Computed values

At the DFT-HSE06 level, substitutional scandium on the lanthanum site in Cu3LaS3 (space group R-3) (1 in 4) shows a lattice constant a of 6.790 Å, a lattice constant c of 19.53 Å, a mean distance from the doped site to its 6 nearest neighbours of 2.679 Å and a change in volume per atom of -3.184 %.
According to SevenNet-l3i5 (machine-learned potential), Ge2IrMg4Pd (space group P-6m2) has a bulk modulus of 87 GPa.